Calculated properties

compound  space group  case  functional  result
InGa2P3  I-4m2  -1.5% biaxial strain in the (001) plane  PBEsol  theoretical smallest direct gap 1.199 eV
chalcopyrite As₂GeMg  -  -  TASK  theoretical smallest direct gap 1.949 eV
hexagonal CNa₂O₃  P6₃/mcm  -  DD-PBE0  theoretical smallest direct gap 9.535 eV
orthorhombic Cd₅S₄Se₂Zn  Pmm2  -  RS-DDH  theoretical smallest direct gap 2.103 eV
marcasite FeS2  Pnnm  -  PBEsol  theoretical smallest direct gap 1.232 eV
rhombohedral Hg₂Pb₃Se₅  R3m  -  HSE06  theoretical smallest direct gap 1.255 eV
trigonal AgS₂Sc  P3m1  -  LDA  theoretical smallest direct gap 1.819 eV
orthorhombic AgNaTe  Cmme  -  DD-RSH-CAM  theoretical smallest direct gap 3.087 eV
rocksaline MgMoN₂  -  (10-10) in-plane biaxial strain of -1.5%  rSCAN  theoretical smallest direct gap 1.616 eV
trigonal Cd₄S₇SeZn₄  P3m1  -  DSH  theoretical smallest direct gap 2.191 eV
monoclinic H₂Rb₂SSe  Pm  -  rSCAN  theoretical smallest direct gap 3.308 eV
monoclinic Ba₃Cl₂IP₃Sr₃  Cm  (001) in-plane biaxial strain of -1.2%  LDA  theoretical smallest direct gap 1.297 eV
cubic Ba₂O₆SeSr  Fm-3m  -  LDA  theoretical smallest direct gap 2.583 eV
tetragonal Cl₅NbRb₂Se  I4mm  -  r2SCAN  theoretical smallest direct gap 1.835 eV
InCl2Br  C2/m  +1.5% shear strain between [010] and [001]  HSE06+D3  theoretical smallest direct gap 4.592 eV; energy relative to the unstrained cell 0.127 meV/atom; shear stress 0.073 GPa
RaMgAsH  P3m1  -  HSE06  theoretical smallest direct gap 2.836 eV; hole mass (harmonic mean over directions) 0.783 m_e